compound  symmetry  functional  work function [eV]
orthorhombic Sc₂GeAs(101) surface  Cmcm  DFT-r2SCAN  4.05
orthorhombic NbW₅(131) surface  Cmmm  r²SCAN+rVV10  4.83
orthorhombic TaAl₂(210) surface  Pnma  DFT-r2SCAN  4.52
monoclinic Y₅Te₈(11-1) surface  C2/m  r²SCAN+rVV10  5.49